Simulation summary

GaBP2 [P3m1, #156]
functional: PBEsol
enthalpy of formation: -0.1 eV per atom